Crystal, System, Method, Remark, Result
gas-phase ion-pair formation e⁻ + Cu(nacnac)(CNMe) → Cu(CNMe)⁻ (as loosely held pieces) + nacnac⁺ (rearranged) + e⁻, "CNMe: methyl isocyanide, nacnac: N,N'-dimethyl-2,4-pentanediiminato", ωB97M-V//ωB97X-D3(BJ), not checked against measurements, thermochemical threshold energy at 0 K 7.72 eV
α-cristobalite SiO2(101) with 4.9 single silanols per nm², "band of the rock of CH3 bonded to O (2 modes per cell) at the reacting site after the step O-H* + Hf(MeCp)2Me(OMe) → O-Hf(MeCp)Me(OMe)* + MeCpH, 1.6 nm² cell", r²SCAN+rVV10, such values missed their lab check in r2SCAN+rVV10; the product may have lower forms, harmonic wavenumber (intensity-weighted mean) 1182 cm-1; harmonic wavenumber with D in place of H 914 cm-1
gaseous La(NMe2)3⁺, "doublet, cation of: tris(dimethylamido)lanthanum", ωB97X-D3(BJ), -, Hirshfeld charge on the La atom 0.98 e; least positive Hirshfeld charge on one dimethylamido ligand -0.15 e; most positive Hirshfeld charge on one dimethylamido ligand 0.32 e; Hirshfeld spin population on the La atom 0.02; lowest Hirshfeld spin population on one dimethylamido ligand 0.01; highest Hirshfeld spin population on one dimethylamido ligand 0.96
clean amorphous InGaZnO4 surface, "band of the umbrella of CH3 bonded to Al (one mode per cell) at the reacting site after the step AlMe2* → AlMe* + Me* (earlier: AlMe3 monomer dissociates at its bond to Me), 1.2 nm² per periodic cell", rev-vdW-DF2, "such values missed their lab check in r2SCAN+rVV10; one small patch, and a learned potential made the glass; the product may have lower forms", harmonic wavenumber 1175 cm-1